Simulation summary

Compound, Space group, Functional, Energy of mixing from MgCu2O3 and CdCu2O3 in the Pmmn structure [meV/atom]
ordered Mg0.5Cd0.5Cu2O3, Pmm2, DFT (LDA), 5.857